Computed values

Within r2SCAN+rVV10, Cu2MoSe4 (I-42m) (at 600 K) is found to have a lattice contribution to the thermal conductivity along a within one grain of size 100 nm of 2.4 W/(m·K), a lattice thermal conductivity along the b axis within a single 100 nm grain of 2.4 W/(m·K) and a lattice thermal conductivity along the c axis within a single 100 nm grain of 0.44 W/(m·K).

SrSiO$_{3}$ (Pna2$_{1}$) (at 600 K) was studied in DFT-r2SCAN, where its lattice contribution to the thermal conductivity along a within one grain of size 100 nm equals 1.8 W/(m·K), its lattice thermal conductivity along the b axis within a single 100 nm grain equals 1.1 W/(m·K) and its lattice thermal conductivity along the c axis within a single 100 nm grain equals 2.2 W/(m·K).